{"formula": "Al2B3GaN6", "sg": "P31m", "case": "(10-10) surface plane, 12.8 Å thin film", "xc": "DFT-LDA", "remark": "doubtful: it includes the strain energy of another functional's geometry", "surface energy [J/m²]": 0.96}
{"formula": "AgAlO2", "sg": "I-42d", "case": "(110) surface plane, 8.7 Å thin film", "xc": "r2SCAN+D3(BJ)", "remark": "doubtful: it includes the strain energy of another functional's geometry", "surface energy [J/m²]": 1.75}
{"formula": "CaCoSi", "sg": "P4/nmm", "case": "(100) surface, 9.7 Å film", "xc": "r²SCAN", "surface energy [J/m²]": 1.41}
{"formula": "CTe2Y4", "sg": "C2/m", "case": "(001) surface plane, 21.8 Å thin film", "xc": "MS-PBEl", "remark": "doubtful: it includes the strain energy of another functional's geometry", "surface energy [J/m²]": 0.47}
{"formula": "Sb4Sc5Se", "sg": "Immm", "case": "(010) surface plane, 8.6 Å thin film", "xc": "r²SCAN", "surface energy [J/m²]": 0.57}
{"formula": "TaWN", "sg": "P4/nmm", "case": "(100) surface, 6.1 Å film", "xc": "SevenNet-0 (machine-learned potential)", "surface energy [J/m²]": 2.76}
{"formula": "Fr2Na3I5", "sg": "C2/m", "case": "(010) surface, 4.9 Å film", "xc": "HSE03", "remark": "doubtful: it includes the strain energy of another functional's geometry", "surface energy [J/m²]": 0.10}
{"formula": "CaNiAgGe", "sg": "P4/nmm", "case": "(101) surface, 11.0 Å film", "xc": "MS1", "remark": "doubtful: it includes the strain energy of another functional's geometry", "surface energy [J/m²]": 0.57}
{"formula": "Al3Co2Zn", "sg": "P4/mmm", "case": "(101) surface plane, 8.2 Å thin film", "xc": "PET-OMat-S (machine-learned potential)", "surface energy [J/m²]": 1.75}
{"formula": "Mo5V4", "sg": "I4/mmm", "case": "(110) surface plane, 12.9 Å thin film", "xc": "HSE", "remark": "doubtful: it includes the strain energy of another functional's geometry", "surface energy [J/m²]": 3.00}
{"formula": "Mo2Ta2W3", "sg": "R-3m", "case": "(0001) surface plane, 12.9 Å thin film", "xc": "BLYP", "remark": "doubtful: it includes the strain energy of another functional's geometry", "surface energy [J/m²]": 3.06}
{"formula": "Ba2CoN2", "sg": "C2/m", "case": "(010) surface plane, 11.2 Å thin film", "xc": "GGA-PBEsol", "surface energy [J/m²]": 0.57}
{"formula": "BiCaClO2", "sg": "P2_1/m", "case": "(010) surface plane, 8.2 Å thin film", "xc": "DFT-LDA", "remark": "doubtful: it includes the strain energy of another functional's geometry", "surface energy [J/m²]": 0.68}
{"formula": "PdSi3Sr", "sg": "I4mm", "case": "(100) surface plane, 8.5 Å thin film", "xc": "r²SCAN", "surface energy [J/m²]": 0.87}
{"formula": "LaPd2Ga", "sg": "R-3m", "case": "(11-20) surface, 13.1 Å film", "xc": "GGA-PBEsol", "surface energy [J/m²]": 1.25}
{"formula": "NaCl-type GaTe", "case": "(001) surface plane, 11.6 Å thin film", "xc": "GGA-PBEsol", "surface energy [J/m²]": 0.26}
{"formula": "BiO4Y", "sg": "P2/c", "case": "(001) surface plane, 8.2 Å thin film", "xc": "r²SCAN", "surface energy [J/m²]": 1.16}
{"formula": "Ag8Cu", "sg": "R-3", "case": "(0001) surface, 13.8 Å film", "xc": "r2SCAN+SOC", "remark": "doubtful: it includes the strain energy of another functional's geometry", "surface energy [J/m²]": 0.93}
{"formula": "KRhF6", "sg": "R-3m", "case": "(11-20) surface, 11.3 Å film", "xc": "GGA-PBEsol", "surface energy [J/m²]": 0.07}
{"formula": "In2GaN3", "sg": "P-3m1", "case": "(10-10) surface, 11.1 Å film", "xc": "PBEsol+D3(BJ)", "remark": "doubtful: it includes the strain energy of another functional's geometry", "surface energy [J/m²]": 2.79}
{"formula": "MgCd2Hg2S5", "sg": "I-4m2", "case": "(100) surface, 8.3 Å film", "xc": "HSE", "surface energy [J/m²]": 0.35}
{"formula": "AgFPbSe", "sg": "P4/nmm", "case": "(100) surface plane, 8.2 Å thin film", "xc": "GGA-PBEsol", "surface energy [J/m²]": 0.43}
{"formula": "Ti3Co2Al", "sg": "P4/mmm", "case": "(110) surface, 8.0 Å film", "xc": "EAM (force field)", "surface energy [J/m²]": 1.50}
{"formula": "FK", "sg": "Pm-3m", "case": "(110) surface plane, 6.7 Å thin film", "xc": "DFT-LDA", "remark": "doubtful: it includes the strain energy of another functional's geometry", "surface energy [J/m²]": 0.45}